| Crystal | Space group | Case | Theory | Remark | Result |
|---|---|---|---|---|---|
| NiRbO₆I | P312 | under 4.5 GPa | DFT (PBEsol) | doubtful | hole mass (harmonic mean over directions) 3.691 m_e |
| KLaSn2O6 | P4/mmm | +2.4% uniaxial strain along [100] | DFT (PBEsol) | doubtful | hole mass (harmonic mean over directions) 1.797 m_e |
| ordered MgS₀.₂₅Se₀.₇₅ | Amm2 | +3.6% (001) biaxial strain | r2SCAN meta-GGA | - | hole mass (harmonic mean over directions) 0.639 m_e; energy relative to the unstrained cell 8.831 meV/atom; mean in-plane stress, positive in tension 1.495 GPa |
| ordered Ga₀.₂Al₀.₈N | I4/m | uniaxially strained by -1.5% along [100] | r2SCAN meta-GGA | - | hole mass (harmonic mean over directions) 0.608 m_e; energy relative to the unstrained cell 2.548 meV/atom; uniaxial stress, positive in tension -6.391 GPa |
| W₂ZnY₂Pb₂O₁₂ | R-3 | -0.5% (0001) biaxial strain | r2SCAN meta-GGA | - | hole mass (harmonic mean over directions) 1.007 m_e; energy relative to the unstrained cell 0.665 meV/atom; mean in-plane stress, positive in tension -1.521 GPa |
| Fr₂AsOF₅ | I4mm | under 4.5 GPa | DFT (PBEsol) | - | hole mass (harmonic mean over directions) 1.647 m_e |
| C₈H₆N₂O₂S₄ | P-1 | - | rVV10 | - | hole mass (harmonic mean over directions) 0.745 m_e |
| In₂CdSiO₆ | R3 | uniaxially strained by +1.5% along [0001] | r2SCAN meta-GGA | doubtful | hole mass (harmonic mean over directions) 2.504 m_e |
| Hg₃SnS₄ | P-43m | - | TASK | - | hole mass (harmonic mean over directions) 1.055 m_e |
| Al₂ScBN₄ | R3m | - | rev-vdW-DF2 | - | hole mass (harmonic mean over directions) 0.743 m_e |
| KHCl2 | R-3m | - | mBJ | doubtful | hole mass (harmonic mean over directions) 2.931 m_e |
| PtSnTiS₆ | R3 | - | r²SCAN+D3(BJ) | - | hole mass (harmonic mean over directions) 0.996 m_e |
| Ag₂LuNaCl₆ | R3 | under 6 GPa | DFT-LDA | doubtful | hole mass (harmonic mean over directions) 1.350 m_e |
| C₄H₈N₂O₂Se | P-1 | - | r²SCAN+D3(BJ)-ATM | doubtful: the cell may not be fully relaxed | hole mass (harmonic mean over directions) 3.759 m_e |
| KGeP | P63mc | - | r2SCAN meta-GGA | - | hole mass (harmonic mean over directions) 0.401 m_e |
| K2SnCl4I2 | I4/mmm | - | DFT (PBEsol) | - | hole mass (harmonic mean over directions) 1.066 m_e; median energy of the optical transitions 7.191 eV |
| CaGeCl₄ | C2/m | - | rev-vdW-DF2 | - | hole mass (harmonic mean over directions) 1.181 m_e |
| monoclinic ZrO₂ | P2₁/c | shear strain of +4.5% between the [010] and [100] directions | HSE06 hybrid DFT | doubtful | hole mass (harmonic mean over directions) 2.490 m_e |
| Zn₅CdSe₄Te₂ | P31m | -0.8% (0001) biaxial strain | GLLB-SC | - | hole mass (harmonic mean over directions) 0.279 m_e |
| CN | Pnnm | under 4 GPa | DFT-LDA | - | hole mass (harmonic mean over directions) 0.671 m_e |
| CClN | Pmmn | - | HLE17 | doubtful | hole mass (harmonic mean over directions) 4.775 m_e |
| Ca₂SiO₄ | P2₁/m | - | r2SCAN meta-GGA | doubtful | hole mass (harmonic mean over directions) 2.792 m_e |
| lithium niobate-type TiMgO₃ | - | - | AM05 | - | hole mass (harmonic mean over directions) 1.913 m_e |
| SrPbPBr | R3m | uniaxially strained by +1.5% along [1-100] | rev-vdW-DF2 | - | hole mass (harmonic mean over directions) 0.745 m_e; energy relative to the unstrained cell 0.961 meV/atom; uniaxial stress, positive in tension 0.695 GPa |
| Cu₆SrF₈ | R-3 | - | r2SCAN meta-GGA | doubtful | hole mass (harmonic mean over directions) 5.429 m_e |
| La₂MgSiO₆ | R-3 | - | DFT (PBEsol) | - | hole mass (harmonic mean over directions) 1.758 m_e; shear modulus (Hill average) 59.01 GPa; Young's modulus (Hill average) 159.4 GPa; elastic constant C11 257.6 GPa; elastic constant C12 163.6 GPa |
| InCd₂LiSe₄ | I-42m | +1.5% (001) biaxial strain | r2SCAN meta-GGA | - | hole mass (harmonic mean over directions) 0.425 m_e; energy relative to the unstrained cell 1.419 meV/atom; mean in-plane stress, positive in tension 0.546 GPa |
| C2H6N4Se2 | P21/c | - | r²SCAN+D3(BJ) | - | hole mass (harmonic mean over directions) 1.419 m_e |
| Mo₂CsScO₈ | P-3m1 | - | GAM | doubtful | hole mass (harmonic mean over directions) 3.531 m_e |
| ordered RbMg₀.₅Cd₀.₅F₃ | Fm-3m | +2% (001) biaxial strain | HLE16 | doubtful | hole mass (harmonic mean over directions) 4.880 m_e |
| CaGa2GeO6 | R-3 | - | AK13 | doubtful | hole mass (harmonic mean over directions) 1.933 m_e |
| Na3GaI4 | I4/mmm | - | DFT-LDA | - | hole mass (harmonic mean over directions) 0.358 m_e |